{"compound": "near-interface O vacancy in polar-face SiO2/4H-SiC interface model 3", "system": "5.3 Å into the amorphous SiO2 from interface 1, the Si face, (0001), of 4H-SiC against SiO2, at a site bonded to 2 Si", "method": "HISS", "remark": "one site in one model; shallow levels aren't counted", "favoured charge state with the Fermi energy at the 4H-SiC VBM [e]": 2, "equilibrium charge state at EF = EC in 4H-SiC [e]": 0.00}